DFT results

Task: estimate the PBEsol result for rhombohedral Ca₂Lu₃N₄ in #166.
Answer: ρ_calc 7.66 g/cm³, formation energy ΔEcp relative to the most competing phases 24 meV per atom and electronic density of states at the Fermi level N(EF) 0.09 per eV per atom

Task: estimate the HISS result for monoclinic GaPON₂ in #8.
Answer: computed HISS band gap 5.89 eV and computed smallest vertical gap relative to the band gap Eg, both from HISS 0.16 eV

Task: estimate the r2SCAN with the gap of HSE06, with independent particles result for orthorhombic Ba₄RuH₁₀ in #65.
Answer: 193 nm k value of the film 0.88 and Re(ñ) of the film at 193 nm 2.23

Task: estimate the r2SCAN result for cubic ScHf₃Ni₂ in #227.
Answer: E_form -0.3 eV/atom

Q: What does r2SCAN give for cubic LuSc₆Se₈ in #225?
A: The E_form is -1.9 eV/atom.

Q: What does r2SCAN give for rhombohedral InAl₃Bi₃As in #160?
A: The net magnetization is 0.0 μ_B/atom.

Q: What does HSE06, harmonic give for NiPtP4 in P21/c (element: Pt)?
A: The per-axis RMS thermal displacement of Pt atoms at 298 K from HSE06 is 0.047 angstrom.

Task: estimate the HSE06 result for CuMoO₄-III.
Answer: phonon mean free path at 50% cumulative lattice thermal conductivity at 300 K (BTE, HSE06) 19.2 nm and fraction of the scattering of heat-carrying phonons arising from four-phonon (4ph) processes in an HSE06 Boltzmann transport calculation at 300 K 13.7 %

Task: estimate the r2SCAN+D4 result for HfSe in P4/nmm.
Answer: shear modulus G 45 GPa and Young's modulus E 113 GPa

Task: estimate the r2SCAN result for Zn2Sc2O5 in R3m.
Answer: maximum directional lattice thermal conductivity at 300 K from the Boltzmann transport equation with r2SCAN 11.79 W/m-K and r2SCAN-calculated κph/CLTE at T = 300 K 1.81 MW/m

Q: What does r2SCAN give for rhombohedral LiBa₃CeMgCd₄As₇ in #160?
A: The incompressibility is 52 GPa.

Task: estimate the r2SCAN+U result for monoclinic InV₇O₁₈ in #5.
Answer: E_form -2.3 eV/atom